## zinc-blende AlP, Pb-for-Al substitution (Pb_Al), dopant-favourable growth limit, (Δμ_Pb, Δμ_Al) = (-0.04, -1.44) eV with respect to the elements
r2SCAN with HSE06 band edges results
remark: not checked against measurements
ΔEf(q = +1) with the Fermi energy at the VBM: -0.36 eV
ΔEf(q = -1) with the Fermi energy at the VBM: 3.93 eV
energy of defect formation with the Fermi level at the gap centre: 0.78 eV

## Ga3AlP4 in P-43m, As on Al's site, an ordered alloy, in the growth that favours it most, with chemical potentials relative to the elements of 0 eV for As and -1.49 eV for Al
r2SCAN with HSE06 band edges results
remark: the defect may not keep this charge in a larger cell; not checked against measurements
ΔEf(q = -2) with the Fermi energy at the VBM: 6.77 eV

## zeta-Nb2O5, Br-for-O substitution (Br_O), Wyckoff site 4e with 2 Nb neighbors at an average distance of 1.93 Å, under the growth conditions most favorable to the defect, Δμ_Br = -1.08 eV and Δμ_O = -3.19 eV relative to the elemental phases
r2SCAN with HSE06 band edges results
remark: an unsure finite-size correction; not checked against measurements
ΔEf(q = +7) with the Fermi energy at the VBM: -8.72 eV
ΔEf(q = +5) with the Fermi energy at the VBM: -5.67 eV

## GaAlSb2 in P-4m2, Cr-for-Ga substitution (Cr_Ga), ordered alloy, under the most favorable growth conditions for the defect, Δμ_Cr = -0.13 eV and Δμ_Ga = -0.24 eV relative to the elemental phases
r2SCAN+rVV10 with HSE06 band edges results
remark: not checked against measurements
ΔEf(q = 0) with the Fermi energy at the VBM: 1.58 eV
ΔEf(q = -1) with the Fermi energy at the VBM: 2.17 eV
ΔEf(q = -2) with the Fermi energy at the VBM: 3.26 eV
energy of defect formation with the Fermi level at the gap centre: 1.58 eV

## rutile GeO2 in P4_2/mnm, Fe-for-Ge substitution (Fe_Ge), dopant-favourable growth limit, (Δμ_Fe, Δμ_Ge) = (-2.59, -3.25) eV with respect to the elements
r2SCAN with HSE06 band edges results
remark: not checked against measurements
ΔEf(q = +1) with the Fermi energy at the VBM: -0.05 eV
ΔEf(q = 0) with the Fermi energy at the VBM: 0.73 eV
ΔEf(q = -1) with the Fermi energy at the VBM: 2.90 eV
ΔEf(q = -2) with the Fermi energy at the VBM: 7.22 eV
energy of defect formation with the Fermi level at the gap centre: 0.73 eV

## Al8SbAs7 in F-43m, P at an interstitial site (P_i), ordered phase of the alloy, optimal growth conditions for incorporation, P chemical potential -0.95 eV relative to its elemental reference
r2SCAN with HSE06 band edges + a polaron self-interaction correction results
remark: a lower state may be missing; not checked against measurements
ΔEf(q = 0) with the Fermi energy at the VBM: 3.88 eV
energy of defect formation with the Fermi level at the gap centre: 3.88 eV

## PbZrO3 in Pbam, Cr on Pb's site, on the 4g site with 4 O neighbours at a mean 2.50 Å, in the growth that favours it most, with chemical potentials relative to the elements of -2.4 eV for Cr and 0 eV for Pb
r2SCAN with HSE06 band edges results
remark: a lower state may be missing; not checked against measurements
ΔEf(q = -4) with the Fermi energy at the VBM: 17.22 eV

## MgZn3Se4 in P-43m, C-for-Se substitution (C_Se), ordered alloy, under the most favorable growth conditions for the defect, Δμ_C = 0 eV and Δμ_Se = -1.7 eV relative to the elemental phases
r2SCAN with HSE06 band edges results
remark: an unsure finite-size correction; not checked against measurements
ΔEf(q = +4) with the Fermi energy at the VBM: 3.92 eV

## Pb2ZrTiO6 in R3m, Re on Ti's site, in the growth that favours it most, with chemical potentials relative to the elements of 0 eV for Re and -5.29 eV for Ti
r2SCAN with HSE06 band edges results
remark: not checked against measurements
ΔEf(q = +3) with the Fermi energy at the VBM: -5.81 eV
ΔEf(q = +2) with the Fermi energy at the VBM: -4.03 eV
ΔEf(q = +1) with the Fermi energy at the VBM: -2.02 eV
ΔEf(q = 0) with the Fermi energy at the VBM: 0.16 eV
energy of defect formation with the Fermi level at the gap centre: -0.15 eV

## bixbyite Sc2O3, Ta at an interstitial site (Ta_i), using elemental reference phases for the atomic chemical potentials
HSE06 results
remark: a lower state may be missing; a hybrid suits this metal reservoir poorly; not checked against measurements
ΔEf(q = 0) with the Fermi energy at the VBM: 6.40 eV
ΔEf(q = -1) with the Fermi energy at the VBM: 11.54 eV

## t-HfO2, Co at an interstitial site (Co_i), best-case growth conditions for incorporation, μ_Co = 0 eV with the elemental standard state as zero
r2SCAN with HSE06 band edges results
remark: a lower state may be missing; not checked against measurements
ΔEf(q = +6) with the Fermi energy at the VBM: -11.34 eV
ΔEf(q = +5) with the Fermi energy at the VBM: -9.95 eV
ΔEf(q = +4) with the Fermi energy at the VBM: -6.96 eV
ΔEf(q = +3) with the Fermi energy at the VBM: -5.81 eV
ΔEf(q = +2) with the Fermi energy at the VBM: -3.24 eV
ΔEf(q = +1) with the Fermi energy at the VBM: -0.25 eV

## HfZrO4 in Cmmm, W-for-Zr substitution (W_Zr), dopant-favourable growth limit, (Δμ_W, Δμ_Zr) = (0, -4.94) eV with respect to the elements
r2SCAN with HSE06 band edges results
remark: the host itself is unstable; the chemical potentials are unsure; the defect may not keep this charge in a larger cell; not checked against measurements
ΔEf(q = -4) with the Fermi energy at the VBM: 21.00 eV

## ceria (cerium dioxide), Cu on the Ce site, growth conditions chosen to minimise the dopant's formation energy, chemical potentials of -0.47 eV (Cu) and -8.97 eV (Ce) referenced to the elements
r2SCAN with HSE06 band edges results
remark: a lower state may be missing; not checked against measurements
ΔEf(q = -2) with the Fermi energy at the VBM: 6.69 eV
ΔEf(q = -3) with the Fermi energy at the VBM: 9.69 eV

## GaSb, Br-for-Sb substitution (Br_Sb), dopant-favourable growth limit, (Δμ_Br, Δμ_Sb) = (-1.26, -0.42) eV with respect to the elements
r2SCAN+rVV10 with HSE06 band edges results
remark: an unsure finite-size correction; not checked against measurements
ΔEf(q = +2) with the Fermi energy at the VBM: 1.10 eV
ΔEf(q = +1) with the Fermi energy at the VBM: 1.57 eV
energy of defect formation with the Fermi level at the gap centre: 1.98 eV

## Aurivillius-phase SrBi2Ta2O9 in Cmc21, Au on Bi's site, in the growth that favours it most, with chemical potentials relative to the elements of 0 eV for Au and -1.73 eV for Bi
r2SCAN with HSE06 band edges results
remark: not checked against measurements
ΔEf(q = +3) with the Fermi energy at the VBM: -0.50 eV
ΔEf(q = +2) with the Fermi energy at the VBM: 0.41 eV
ΔEf(q = 0) with the Fermi energy at the VBM: 2.15 eV
ΔEf(q = -1) with the Fermi energy at the VBM: 4.88 eV
ΔEf(q = -2) with the Fermi energy at the VBM: 7.29 eV
energy of defect formation with the Fermi level at the gap centre: 2.15 eV

## InAlP2 in P-4m2, Hf on In's site, in the growth that favours it most, with chemical potentials relative to the elements of -2.71 eV for Hf and -0.6 eV for In
r2SCAN with HSE06 band edges results
remark: the defect may not keep this charge in a larger cell; not checked against measurements
ΔEf(q = -1) with the Fermi energy at the VBM: 5.00 eV
ΔEf(q = -2) with the Fermi energy at the VBM: 7.75 eV

## ZrSiO4 in I41/amd, interstitial Ni, in the growth that favours it most, with chemical potentials relative to the elements of 0 eV for Ni
r2SCAN with HSE06 band edges results
remark: a lower state may be missing; an unsure finite-size correction; not checked against measurements
ΔEf(q = +3) with the Fermi energy at the VBM: -4.41 eV

## 3R-MoS2 in R3m, Ag on Mo's site, in the growth that favours it most, with chemical potentials relative to the elements of -0.12 eV for Ag and -2.82 eV for Mo
r2SCAN+rVV10 with HSE06 band edges results
remark: a lower state may be missing; an unsure finite-size correction; not checked against measurements
ΔEf(q = -3) with the Fermi energy at the VBM: 7.56 eV

## tetragonal PbTiO3, vanadium-for-Pb substitution, dopant-favourable growth limit, (Δμ_V, Δμ_Pb) = (-2.75, 0) eV with respect to the elements
r2SCAN with HSE06 band edges results
remark: not checked against measurements
ΔEf(q = +3) with the Fermi energy at the VBM: -2.75 eV
ΔEf(q = +2) with the Fermi energy at the VBM: -1.35 eV
ΔEf(q = +1) with the Fermi energy at the VBM: -0.22 eV
ΔEf(q = 0) with the Fermi energy at the VBM: 2.15 eV
energy of defect formation with the Fermi level at the gap centre: 1.31 eV

## Al2SbAs in P-4m2, Ag at an interstitial site (Ag_i), ordered phase of the alloy, optimal growth conditions for incorporation, Ag chemical potential 0 eV relative to its elemental reference
r2SCAN+rVV10 with HSE06 band edges results
remark: a lower state may be missing; the defect may not keep this charge in a larger cell; not checked against measurements
ΔEf(q = +2) with the Fermi energy at the VBM: 1.10 eV

## rhombohedral Sb2Te3 in R-3m, Pt at an interstitial site (Pt_i), best-case growth conditions for incorporation, μ_Pt = -1.14 eV with the elemental standard state as zero
r2SCAN+rVV10 with HSE06 band edges results
remark: an unsure finite-size correction; a lower state may be missing; the defect may not keep this charge in a larger cell; not checked against measurements
ΔEf(q = +4) with the Fermi energy at the VBM: 2.69 eV
ΔEf(q = +3) with the Fermi energy at the VBM: 2.43 eV
ΔEf(q = +1) with the Fermi energy at the VBM: 2.03 eV

## luzonite Ga3AlAs4 in P-43m, Mg-for-Ga substitution (Mg_Ga), ordered alloy, under the most favorable growth conditions for the defect, Δμ_Mg = -1.28 eV and Δμ_Ga = -0.85 eV relative to the elemental phases
r2SCAN with HSE06 band edges results
remark: not checked against measurements
ΔEf(q = -1) with the Fermi energy at the VBM: 1.17 eV
energy of defect formation with the Fermi level at the gap centre: 0.34 eV

## rhombohedral AlF3, vanadium-for-Al substitution, dopant-favourable growth limit, (Δμ_V, Δμ_Al) = (-1.14, -3.44) eV with respect to the elements
r2SCAN with HSE06 band edges results
remark: an unsure finite-size correction; not checked against measurements
ΔEf(q = +2) with the Fermi energy at the VBM: -5.21 eV

## ferroelectric orthorhombic ZrO2, Fe at an interstitial site (Fe_i), best-case growth conditions for incorporation, μ_Fe = 0 eV with the elemental standard state as zero
r2SCAN with HSE06 band edges results
remark: a lower state may be missing; not checked against measurements
ΔEf(q = +4) with the Fermi energy at the VBM: -6.00 eV
ΔEf(q = +3) with the Fermi energy at the VBM: -4.85 eV
ΔEf(q = +2) with the Fermi energy at the VBM: -2.71 eV
ΔEf(q = +1) with the Fermi energy at the VBM: 0.16 eV
ΔEf(q = 0) with the Fermi energy at the VBM: 4.21 eV
ΔEf(q = -1) with the Fermi energy at the VBM: 8.39 eV

## Ge4Se3S in P-1, Ru-for-Ge substitution (Ru_Ge), ordered alloy, 2i, first shell of 1 S plus 2 Se averaging 2.53 Å, optimal growth conditions for this defect, elemental-referenced chemical potentials -1.02 eV for Ru and 0 eV for Ge
r2SCAN+rVV10 with HSE06 band edges results
remark: not checked against measurements
ΔEf(q = +2) with the Fermi energy at the VBM: 2.61 eV
ΔEf(q = +1) with the Fermi energy at the VBM: 2.49 eV
ΔEf(q = 0) with the Fermi energy at the VBM: 1.63 eV
ΔEf(q = -1) with the Fermi energy at the VBM: 2.59 eV
ΔEf(q = -2) with the Fermi energy at the VBM: 3.73 eV
energy of defect formation with the Fermi level at the gap centre: 1.63 eV

## MgZnO2 in Pmc21, C on Zn's site, an ordered alloy, in the growth that favours it most, with chemical potentials relative to the elements of 0 eV for C and -0.74 eV for Zn
r2SCAN with HSE06 band edges results
remark: the host itself is unstable; the chemical potentials are unsure; not checked against measurements
ΔEf(q = +2) with the Fermi energy at the VBM: -1.50 eV
ΔEf(q = 0) with the Fermi energy at the VBM: 5.17 eV
energy of defect formation with the Fermi level at the gap centre: 2.37 eV

## Al4Sb3As in P-43m, Au-for-Al substitution (Au_Al), ordered alloy, under the most favorable growth conditions for the defect, Δμ_Au = -0.42 eV and Δμ_Al = -0.48 eV relative to the elemental phases
r2SCAN+rVV10 with HSE06 band edges results
remark: not converged with the cell's size; not checked against measurements
ΔEf(q = +1) with the Fermi energy at the VBM: 1.99 eV

## GaAl3P4 in P-43m, Fe on Al's site, an ordered alloy, in the growth that favours it most, with chemical potentials relative to the elements of -0.51 eV for Fe and -1.1 eV for Al
r2SCAN with HSE06 band edges results
remark: not converged with the cell's size; not checked against measurements
ΔEf(q = +1) with the Fermi energy at the VBM: 1.51 eV

## Si2CN4 in Aea2, Zr-for-C substitution (Zr_C), μ_Zr − μ_Zr(elemental) = -4.49 eV, μ_C − μ_C(elemental) = 0 eV
r2SCAN with HSE06 band edges + a polaron self-interaction correction results
remark: the host itself is unstable; the chemical potentials are unsure; not converged with the cell's size; not checked against measurements
ΔEf(q = +1) with the Fermi energy at the VBM: 2.16 eV

## zinc-blende ZnS, B-for-S substitution (B_S), dopant-favourable growth limit, (Δμ_B, Δμ_S) = (-0.04, -1.97) eV with respect to the elements
r2SCAN with HSE06 band edges results
remark: not checked against measurements
ΔEf(q = +3) with the Fermi energy at the VBM: 1.12 eV
ΔEf(q = +2) with the Fermi energy at the VBM: 2.31 eV
ΔEf(q = 0) with the Fermi energy at the VBM: 4.23 eV
ΔEf(q = -1) with the Fermi energy at the VBM: 5.88 eV
ΔEf(q = -2) with the Fermi energy at the VBM: 8.45 eV

## alpha-Bi2Te3, Ca-for-Bi substitution (Ca_Bi), dopant-favourable growth limit, (Δμ_Ca, Δμ_Bi) = (-3.83, -0.67) eV with respect to the elements
r2SCAN+rVV10 with HSE06 band edges + a hydrogenic model with r2SCAN's band mass results
remark: not checked against measurements
ΔEf(q = 0) with the Fermi energy at the VBM: 0.76 eV

## Ga7AlAs8 in F-43m, P-for-Ga substitution (P_Ga), ordered alloy, 4a site coordinated by 4 As at an average distance of 2.46 Å, under the growth conditions most favorable for this defect, Δμ_P = -0.24 eV and Δμ_Ga = -0.9 eV relative to the elemental phases
r2SCAN with HSE06 band edges results
remark: the defect may not keep this charge in a larger cell; not checked against measurements
ΔEf(q = -1) with the Fermi energy at the VBM: 4.18 eV